interstitial oxygen in amorphous indium zinc oxide (In:Zn = 1:5), at a site where it rests at charge 0 as a peroxide ion, with O bonded to Zn at 1.99 Å, In at 2.21 Å, and O bonded to Zn at 2.03 Å, In at 2.20 Å, In at 2.47 Å, Fermi level at the conduction band minimum, against ½O2; DFT-HSE06 (remark: a learned potential made the glass; not checked against measurements, and a related check on crystals missed; one site in one model); formation energy (charge 0) 0.70 eV; formation energy (charge -2) -0.74 eV